Calculated properties

| compound | system | method | remark | result |
|---|---|---|---|---|
| OH-terminated amorphous HfO2 (6.7 OH nm⁻²) | reaction O-H* + Hf(NMe2)4 → O-Hf(NMe2)3* + HNMe2 (Hf(NMe2)4 = tetrakis(dimethylamido)hafnium) at a full inhibitor layer of butyltrihydroxysilane (bound by Si(nBu)(OH)3 + OH* → SiC4H11O3* + H2O; 4.2 per nm²), 1.19 nm² surface unit cell, gas-phase pressure of 10 Pa | transition-state theory on optB88-vdW//r²SCAN+rVV10 | not checked against measurements; from a constrained structure, not a true saddle; one patch of a glass that a learned potential made; other bonds change too; the final products' energy is unknown; the reference layer relaxed to a lower form; with estimated vibrations | log10 of the site-normalised net rate (s⁻¹) at 150 °C, parallel reactions not considered -66.2; log10 of the site-normalised net rate (s⁻¹) at 250 °C, parallel reactions not considered -54.6; log10 of the site-normalised net rate (s⁻¹) at 350 °C, parallel reactions not considered -46.7 |
| bare Ru(0001) slab | reaction Ta(NtBu)(NMe2)3 → Ta(NtBu)(NMe2)2* + NMe2* (Ta(NtBu)(NMe2)3 = (tert-butylimido)tris(dimethylamido)tantalum) at a full inhibitor layer of butanethiol (bound by BuSH → C4H9S* + ½ H2; 5.7 per nm²), less one molecule per cell,, 1.57 nm² surface unit cell, gas-phase pressure of 10 Pa | transition-state theory on optB88-vdW//r²SCAN+rVV10 | not checked against measurements; a structure isn't fully relaxed; from a constrained structure, not a true saddle; the final products' energy is unknown; with estimated vibrations | log10 of the site-normalised net rate (s⁻¹) at 150 °C, parallel reactions not considered -58.3; log10 of the site-normalised net rate (s⁻¹) at 250 °C, parallel reactions not considered -48.5; log10 of the site-normalised net rate (s⁻¹) at 350 °C, parallel reactions not considered -41.8 |
| OH-terminated amorphous SiO2 (4.1 OH nm⁻²) | reaction O-H* + Y(MeCp)3 → O-Y(MeCp)2* + MeCpH (Y(MeCp)3 = tris(methylcyclopentadienyl)yttrium) at a full inhibitor layer of (dimethylamino)trimethylsilane (bound by SiMe3(NMe2) + H* → SiC3H9* + C2H7N; 2.8 per nm²), less one molecule per cell,, 1.45 nm² surface unit cell, gas-phase pressure of 10 Pa | transition-state theory on rev-vdW-DF2//r²SCAN+rVV10 | not checked against measurements; one patch of a glass that a learned potential made; the slab has a lower form; with estimated vibrations | log10 of the site-normalised net rate (s⁻¹) at 150 °C, parallel reactions not considered -4.3; log10 of the site-normalised net rate (s⁻¹) at 250 °C, parallel reactions not considered -4.1; log10 of the site-normalised net rate (s⁻¹) at 350 °C, parallel reactions not considered -3.9 |
| OH-terminated amorphous Al2O3 (7.2 OH nm⁻²) | reaction ZnEt2 → ZnEt* + Et* (ZnEt2 = diethylzinc), 1.11 nm² surface unit cell, gas-phase pressure of 10 Pa | transition-state theory on HSE06-D3(BJ)//r²SCAN+rVV10 | r2SCAN+rVV10 missed its lab check on sticking probabilities; an approximate top, which may be no true saddle; one patch of a glass that a learned potential made; other bonds change too; the product can fall back, so it assumes a further step that takes 1 s; the slab has a lower form; with estimated vibrations | log10 of the site-normalised net rate (s⁻¹) at 150 °C, parallel reactions not considered -11.6; log10 of the site-normalised net rate (s⁻¹) at 250 °C, parallel reactions not considered -11.9; log10 of the site-normalised net rate (s⁻¹) at 350 °C, parallel reactions not considered -12.3; log10 of the site-normalised net rate (s⁻¹) at 450 °C, parallel reactions not considered -12.5 |
| bare W(110) | reaction [C4H9S]* + Ta(NMe2)5 → NMe2* + [C4H9S]Ta(NMe2)4 (Ta(NMe2)5 = pentakis(dimethylamido)tantalum) at a full inhibitor layer of butanethiol (bound by BuSH → C4H9S* + ½ H2; 6.1 per nm²), 1.48 nm² cell, gas at 10 Pa | transition-state theory on rev-vdW-DF2//r²SCAN+rVV10 | not checked against measurements; a surface atom is drawn up, over an unknown barrier; an inhibitor lifts off the surface, over an unknown barrier; from a constrained structure, not a true saddle; the final products' energy is unknown; with estimated vibrations | log10 of the site-normalised net rate (s⁻¹) at 150 °C, parallel reactions not considered -124.0; log10 of the site-normalised net rate (s⁻¹) at 250 °C, parallel reactions not considered -101.5; log10 of the site-normalised net rate (s⁻¹) at 350 °C, parallel reactions not considered -86.2 |
| bare Cu(111) slab | reaction HfCp(OMe)3 → Hf(OMe)3* + C5H5* (HfCp(OMe)3 = (cyclopentadienyl)trimethoxohafnium), 0.88 nm² surface unit cell, gas-phase pressure of 10 Pa | transition-state theory on r²SCAN+rVV10 | this method missed its lab check on sticking probabilities; crowded by its periodic images; the product can fall back, so it assumes a further step that takes 1 s | log10 of the site-normalised net rate (s⁻¹) at 150 °C, parallel reactions not considered 3.0; log10 of the site-normalised net rate (s⁻¹) at 250 °C, parallel reactions not considered 1.6; log10 of the site-normalised net rate (s⁻¹) at 350 °C, parallel reactions not considered -0.4; log10 of the site-normalised net rate (s⁻¹) at 450 °C, parallel reactions not considered -2.1 |
| bare TiN(100) surface | reaction [C4H9S]* + LaCp3 → C5H5* + [C4H9S]La(C5H5)2 (LaCp3 = tris(cyclopentadienyl)lanthanum) at a full inhibitor layer of butanethiol (bound by BuSH → C4H9S* + ½ H2; 5.6 per nm²), less one molecule per cell,, 1.78 nm² surface unit cell, gas-phase pressure of 10 Pa | transition-state theory on r²SCAN+rVV10 | not checked against measurements; from a constrained structure, not a true saddle; in the adsorbed product the ligand only bridges to the surface; other bonds change too; the reference layer relaxed to a lower form; the separated products may be too high; the top may be a constrained point on the way into the layer; with estimated vibrations | log10 of the site-normalised net rate (s⁻¹) at 150 °C, parallel reactions not considered -11.8; log10 of the site-normalised net rate (s⁻¹) at 250 °C, parallel reactions not considered -9.8; log10 of the site-normalised net rate (s⁻¹) at 350 °C, parallel reactions not considered -8.4 |